First-principles data

Task: estimate the r²SCAN result for the C_Si-Pt_Si complex in Si (charge -1, Cs but nearly C3v symmetry, local vibrational mode: the highest of 2).
Answer: change in harmonic wavenumber when the defect's carbon-12 atom is replaced by carbon-13 -20.6 cm^-1 and change in harmonic wavenumber when one silicon-28 atom 1.94 Å from the defect's carbon is replaced by silicon-30 -2.8 cm^-1

Task: estimate the rev-vdW-DF2 result for an ordered monolayer of the carboxylic acid C19H38O2 (R-COOH → RCOO* + ½ H2, R = octadecyl) on pristine Mo(110) (4.09 molecules per square nanometre, with 2 in the computational cell) (remark: this kind of calculation missed its lab check; a carboxylate has bent over, and binds through its carbon too).
Answer: SAM thickness (uncoated surface's top atom to molecules' top atom, H atoms excluded) 18.0 angstrom

Q: What does ωB97M-V//ωB97X-D3(BJ) give for the gas-phase dissociative ionization e⁻ + Mn(EtCp)2 → Mn(EtCp) + EtCp⁺ + 2 e⁻ (remark: not checked against measurements; far from the other functionals; a ground state's spin is unsure)?
A: The thermodynamic threshold (T = 0 K) is 11.06 eV.

Q: What does LAK on r2SCAN geometries give for a Zn atom (neighbours O at 1.97, 2.00, 2.04 and 2.05 Å; H at 2.11 Å; nearest metal Zn at 2.85 Å; 2.11 Å from the defect) at interstitial H (charge 0; as H on metal; nearest metals Zn at 1.6 Å, Zn at 2.1 Å, Zn at 2.8 Å, Zn at 3.2 Å and In at 3.3 Å) in amorphous In-Ga-Zn oxide (In:Ga:Zn = 1:1:2) (remark: a learned potential made the glass; the structure isn't a minimum in HSE06; this form is never the stable one in HSE06)?
A: The integrated s spin density within the atom's PAW sphere is -0.005 electrons, the on-site p spin magnetisation within the PAW radius is -0.005 electrons and the d contribution to the atomic spin moment inside the PAW sphere is 0.022 electrons.

Task: estimate the RPBE result for the Σ35 (513)[11-2] symmetric tilt grain boundary in fcc Cu (remark: the same calculation in r2SCAN missed its lab check).
Answer: γGB 0.644 J m⁻²

Q: What does PBE0-D3(BJ)//ωB97X-D3(BJ) give for the gas-phase ion-pair process e⁻ + TaO(OH)2 → TaO(OH)⁺ + OH⁻ + e⁻ (remark: not checked against measurements)?
A: The thermodynamic threshold (T = 0 K) is 11.42 eV.

Task: estimate the DLPNO-CCSD(T)/CBS//B3LYP-D4 plus ωB97M-V/SMD solvation result for the aqueous reaction CH3C(O)OOH + H10OSi5 (SMILES O[SiH]1[SiH2][SiH2][SiH2][SiH2]1) → CH3COOH + H10O2Si5 (SMILES O[SiH]1O[SiH2][SiH2][SiH2][SiH2]1) (undissociated molecules at 1 mol/L in pure water, no explicit solvent) (remark: checked against only a few measurements).
Answer: ΔrG(25 °C) -532.8 kJ/mol

Q: What does r²SCAN give for an O atom (bonded to 2 In and 2 Zn; 3.64 Å from the defect) at interstitial H (charge +1; as a hydroxyl; nearest metals In at 2.6 Å, In at 2.7 Å, In at 2.8 Å, Ga at 2.8 Å and Zn at 2.9 Å) in amorphous InGaZnO4 (cooled at 270 K/ps) (remark: not checked against measurements; a learned potential made the glass; includes a lasting rearrangement of the glass; without the cell's charged background, about 0.2 eV higher per unit of positive charge; with the core hole its sign may differ)?
A: The O 1s binding energy shift in the initial-state approximation, relative to the O mean in the pristine film is 0.22 eV and the initial-state O 1s core-level binding energy shift relative to the same atom in the defect-free structure is -0.01 eV.

Q: What does PBE0-D3(BJ)//ωB97X-D3(BJ) give for gaseous Ti(NEtMe)3⁻ (triplet, anion of: tris(ethylmethylamido)titanium) (remark: the singlet is spin-contaminated, so the true gap is probably about twice this)?
A: The ΔE(triplet → singlet) excluding zero-point energy is 0.20 eV.

Task: estimate the r²SCAN result for a Si dangling bond (backed by two Si and one Ge) with added H near the interface of HfO2/SiO2 on Si0.75Ge0.25(001) strained to Si (0.5 Å deep in Si0.75Ge0.25, from interface 1 at its top (001) face bordering SiO2) (remark: one site in one model; a lower structure may be missing; the same calculation in HSE06 missed its lab check).
Answer: passivation reaction energy relative to H2 molecules, with the Fermi level at Si0.75Ge0.25 midgap (negative if exothermic) -1.14 eV

Q: What does r2SCAN+rVV10 give for a 4-atom Rh cluster on α-cristobalite SiO2(101) with 2.4 OSiMe3 and 2.4 OH per nm² (lowest form found, unreacted with the surface) (remark: this method missed its lab check; an atom lies within the surface; may include a change of the surface itself; rests on an intact structure that is metastable against reacting with the surface)?
A: The energy gain per atom on clustering of isolated adatoms (positive if clustering is favourable) is 1.18 eV and the adatom detachment energy (one atom, final state an isolated adatom) is 2.15 eV.

Task: estimate the r2SCAN ΔSCF on HSE06 geometries result for a Ge atom (bonded to 2 Si at 2.41 to 2.47 Å and 1 Ge at 2.50 Å; 0.0 Å from the defect's centre; 1.0 Å into the Si0.5Ge0.5 from the interface) at a Ge dangling bond (backed by two Si and one Ge) (charge -1; 1.0 Å into the Si0.5Ge0.5 from the interface) in a stack of SiO2 on relaxed Si0.5Ge0.5(001) (remark: atoms' shifts narrowly missed their lab check; one small model of the interface; the alloy is an ordered stand-in).
Answer: Ge 2p core-level shift (CLS) referenced to the same atom in the defect-free cell -1.30 eV

Q: What does r2SCAN+rVV10 give for polar orthorhombic (Pca21) Hf0.5Zr0.5O2 with Be on 3.12% of the cation sites and compensating vacancies on 1.56% of the O sites ((111) film at 0% biaxial strain, one quasi-random Zr16Hf15BeO63 cell, single domain, axis 1 the long one and 3 along the polarization as counted from fluorite) (remark: not checked against measurements)?
A: The d33,f along the film normal is -1.67 pm/V.

Task: estimate the a mean-field microkinetic model on optB88-vdW//rev-vdW-DF2 (worse than guessing on published processes) result for thermal ALD of TaSi2 on Si-terminated TaSi2(10-12) from Ta(CH3)3Cl2, then SiH2Cl2 (doses: 10 Pa for 2 s then 100 Pa for 10 s, with 5 s purges) (remark: this model missed its lab check; the model has no sink for the precursor's carbon, so any that stays limits growth; no sign that the precursor is stable; some by-products' volatility is assumed; saturation is unsure, as dense layers rebuild the surface).
Answer: top of the ALD temperature window over a 50 to 400 °C sweep 400 °C

Task: estimate the LDA result for tetragonal P42/nmc HfO2 (film constrained in plane to the (011) net of the polar phase, biaxially strained by +3%, in its own energetically favored orientation) (remark: not checked against measurements; the tetragonal cell is distorted, and is tetragonal only on average).
Answer: computed band gap Eg 4.0 eV

Q: What does rev-vdW-DF2 on r2SCAN+rVV10 geometries give for one Mo atom on free-standing monolayer 1H-MoS2 with one S vacancy in the upper face, at 4% biaxial tension (remark: the same calculation in r2SCAN+rVV10 missed its lab check)?
A: The binding strength at the deepest site, measured from the isolated atom (positive if bound) is 4.97 eV and the ΔE at the most stable site, relative to an adatom on the defect-free sheet is -3.01 eV.